Simulation summary

cubic BAs, Sb at the B position, q = +1, 1 unpaired spin by PBEsol (remark: from a small supercell, whose images affect the defect strongly) → Sb–As interatomic distance (3 closest As neighbours) 2.49 Å, force constant k of the Sb–As stretch (3 nearest As atoms) 11.0 eV/Å², separation between antimony and its 4th closest neighboring arsenic atom 2.49 Å, k<sub>stretch</sub>(Sb–As) for the 4th nearest As 12.0 eV/Å²